Task: estimate the r²SCAN result for the hexagonal Sc$_3$Ru$_2$PdIn$_3$ (10$\bar{1}$0) surface (P$\bar{6}$2m) (13.2 Å film).
Answer: mean distance to the nearest neighbour 2.700 Å, distance between the film's outermost nuclei 11.40 Å and shortest distance between two atoms 2.523 Å

Task: estimate the r²SCAN result for the orthorhombic La$_2$Rh$_2$Ga (110) surface (Cmce) (5.1 Å film).
Answer: mean distance to the nearest neighbour 2.494 Å, distance between the film's outermost nuclei 4.063 Å and shortest distance between two atoms 2.441 Å

Q: What does GGA-PBEsol give for the tetragonal RuCuAl$_4$ (101) surface (P4/mmm) (13.4 Å film)?
A: The mean distance to the nearest neighbour is 2.469 Å, the distance between the film's outermost nuclei is 11.34 Å and the shortest distance between two atoms is 2.411 Å.

Q: What does r²SCAN give for the (100) surface of ScZr2In3 (Cmmm) (4.4 Å film)?
A: The mean distance to the nearest neighbour is 3.064 Å, the distance between the film's outermost nuclei is 2.461 Å and the shortest distance between two atoms is 2.986 Å.

Q: What does r²SCAN give for the (100) surface of LaAu3Al3 (Pmmn) (8.8 Å film)?
A: The mean distance to the nearest neighbour is 2.647 Å, the distance between the film's outermost nuclei is 6.809 Å and the shortest distance between two atoms is 2.536 Å.

Q: What does r²SCAN give for the tetragonal Fe$_3$PtNi$_2$ (110) surface (P4/mmm) (3.6 Å film)?
A: The mean distance to the nearest neighbour is 2.460 Å, the distance between the film's outermost nuclei is 2.058 Å and the shortest distance between two atoms is 2.409 Å.

Task: estimate the GGA-PBEsol result for a thin film exposing the (0001) face of Co$_2$AlGe$_2$ (about 9 Å thick (on the ordered crystal's own axes), with Ga for the outermost Ge).
Answer: mean distance to the nearest neighbour 2.360 Å, height between the outermost atoms 8.061 Å and distance from a replaced site to the nearest atom of the rest of the film 2.471 Å

Q: What does GGA-PBEsol give for the orthorhombic Ir$_5$Rh (110) surface (Amm2) (3.5 Å film)?
A: The mean distance to the nearest neighbour is 2.521 Å, the distance between the film's outermost nuclei is 2.198 Å and the shortest distance between two atoms is 2.458 Å.

Task: estimate the r²SCAN result for the (11-20) surface of TiPdGe (P-6m2) (10.6 Å film).
Answer: mean distance to the nearest neighbour 2.574 Å, distance between the film's outermost nuclei 8.819 Å and shortest distance between two atoms 2.424 Å

Task: estimate the HSE result for the zircon-type cerium(IV) silicate (110) surface (4.9 Å film).
Answer: mean distance to the nearest neighbour 1.735 Å, distance between the film's outermost nuclei 4.298 Å and shortest distance between two atoms 1.635 Å

Task: estimate the r²SCAN result for the tetragonal YPd$_4$Sb$_2$ (001) surface (P4$_2$/mnm) (10.8 Å film).
Answer: mean distance to the nearest neighbour 2.708 Å, distance between the film's outermost nuclei 8.915 Å and shortest distance between two atoms 2.593 Å

Task: estimate the HSE result for the cubic RhAsS (001) surface (P2$_1$3) (11.5 Å film).
Answer: mean distance to the nearest neighbour 2.297 Å, distance between the film's outermost nuclei 9.943 Å and shortest distance between two atoms 2.228 Å

Q: What does r²SCAN give for the tetragonal MgHfSb (001) surface (P4/nmm) (22.0 Å film)?
A: The mean distance to the nearest neighbour is 2.968 Å, the distance between the film's outermost nuclei is 19.31 Å and the shortest distance between two atoms is 2.885 Å.

Q: What does r²SCAN give for the tetragonal Ti$_6$MoCu (100) surface (I4/mmm) (4.3 Å film)?
A: The mean distance to the nearest neighbour is 2.537 Å, the distance between the film's outermost nuclei is 2.034 Å and the shortest distance between two atoms is 2.495 Å.

Task: estimate the r²SCAN result for the (100) surface of TaCo5 (Cmmm) (7.1 Å film).
Answer: mean distance to the nearest neighbour 2.451 Å, distance between the film's outermost nuclei 5.620 Å and shortest distance between two atoms 2.390 Å

Task: estimate the r²SCAN result for the monoclinic Ta$_2$NiGe (010) surface (P2$_1$/m) (7.2 Å film).
Answer: mean distance to the nearest neighbour 2.431 Å, distance between the film's outermost nuclei 6.032 Å and shortest distance between two atoms 2.286 Å

Q: What does r²SCAN give for the (110) surface of ZrGe (Pnma) (5.1 Å film)?
A: The mean distance to the nearest neighbour is 2.658 Å, the distance between the film's outermost nuclei is 3.716 Å and the shortest distance between two atoms is 2.543 Å.

Q: What does r²SCAN give for the monoclinic VMo$_2$ (001) surface (C2/m) (8.7 Å film)?
A: The mean distance to the nearest neighbour is 2.580 Å, the distance between the film's outermost nuclei is 6.462 Å and the shortest distance between two atoms is 2.554 Å.

Q: What does r²SCAN give for the triclinic SrCl$_4$ (100) surface (P$\bar{1}$) (5.1 Å film)?
A: The mean distance to the nearest neighbour is 2.476 Å, the distance between the film's outermost nuclei is 3.658 Å and the shortest distance between two atoms is 2.082 Å.

Task: estimate the r²SCAN result for the rhombohedral Sc$_4$HfAl$_2$ (10$\bar{1}$1) surface (R$\bar{3}$m) (12.3 Å film).
Answer: mean distance to the nearest neighbour 2.846 Å, distance between the film's outermost nuclei 11.65 Å and shortest distance between two atoms 2.748 Å

Q: What does HSE give for the (100) surface of Cs4RhO4 (I4/m) (17.2 Å film) (remark: not the ground state)?
A: The mean distance to the nearest neighbour is 2.307 Å, the distance between the film's outermost nuclei is 16.88 Å and the shortest distance between two atoms is 1.875 Å.

Task: estimate the HSE result for the (11-20) surface of Cd3HgZnS5 (R3m) (4.1 Å film).
Answer: mean distance to the nearest neighbour 2.400 Å, distance between the film's outermost nuclei 2.511 Å and shortest distance between two atoms 2.257 Å

Q: What does r²SCAN give for the tetragonal Ti$_3$Au$_4$ (100) surface (I4/mmm) (5.0 Å film) (remark: doubtful)?
A: The mean distance to the nearest neighbour is 2.700 Å, the distance between the film's outermost nuclei is 3.515 Å and the shortest distance between two atoms is 2.602 Å.

Q: What does r²SCAN give for the (110) surface of La2Fe2P2N (C2/m) (3.5 Å film)?
A: The mean distance to the nearest neighbour is 2.058 Å, the distance between the film's outermost nuclei is 2.283 Å and the shortest distance between two atoms is 1.714 Å.

Q: What does GGA-PBEsol give for a (100) film of Ca2Ni2Ge (about 9 Å thick (on the ordered crystal's own axes), with Ba for the outermost Ca)?
A: The mean distance to the nearest neighbour is 2.497 Å, the height between the outermost atoms is 8.448 Å and the distance from a replaced site to the nearest atom of the rest of the film is 2.801 Å.

Task: estimate the r²SCAN result for the tetragonal FeIr$_2$Rh (100) surface (I4/mmm) (7.6 Å film).
Answer: mean distance to the nearest neighbour 2.614 Å, distance between the film's outermost nuclei 5.633 Å and shortest distance between two atoms 2.603 Å

Q: What does r²SCAN give for the orthorhombic Mg$_5$Au$_6$Ga (001) surface (Immm) (13.9 Å film)?
A: The mean distance to the nearest neighbour is 2.770 Å, the distance between the film's outermost nuclei is 11.77 Å and the shortest distance between two atoms is 2.727 Å.

Q: What does r²SCAN give for Bi2SnMg (110) (#122) (7.1 Å film)?
A: The mean distance to the nearest neighbour is 2.881 Å, the distance between the film's outermost nuclei is 5.522 Å and the shortest distance between two atoms is 2.816 Å.

Q: What does r²SCAN give for the rhombohedral FrCrSe$_2$ (11$\bar{2}$0) surface (R$\bar{3}$m) (5.8 Å film)?
A: The mean distance to the nearest neighbour is 2.786 Å, the distance between the film's outermost nuclei is 5.424 Å and the shortest distance between two atoms is 2.433 Å.

Task: estimate the HSE result for the cubic Fr$_2$NiCl$_6$ (110) surface (Fm$\bar{3}$m) (7.3 Å film).
Answer: mean distance to the nearest neighbour 2.523 Å, distance between the film's outermost nuclei 6.567 Å and shortest distance between two atoms 2.206 Å

Task: estimate the r2SCAN+D3(BJ) result for a 2D sheet of rhombohedral vanadium ditelluride (VTe$_2$) (R3m) (1 layer).
Answer: mean distance to the nearest neighbour 2.709 Å, height between the outermost atoms 3.475 Å and lattice constant a 3.600 Å

Task: estimate the r²SCAN result for the (11-20) surface of IrCu3Al6 (P3m1) (8.3 Å film).
Answer: mean distance to the nearest neighbour 2.453 Å, distance between the film's outermost nuclei 6.349 Å and shortest distance between two atoms 2.396 Å